Calculated properties

Hf$_{2}$S$_{3}$Te (space group No. 156) | HSE06 hybrid DFT (remark: doubtful: it includes the strain energy of another functional's geometry) | formation energy -1.5 eV/atom